DFT results

Task: estimate the GGA-PBEsol result for Cl substituting for Se in Y4AsSe3 [Pm-3m] (1 in 12).
Answer: density of states N(E) averaged over approximately E$_{F}$ ± 0.4 eV 0.456 states/eV per atom